Simulation summary

We ran GGA-PBEsol on TaWMo2Si8 (Cmm2) (under an applied pressure of 3 GPa) and found that its density of states within about 0.4 eV of the Fermi level is 0.235 states/eV per atom.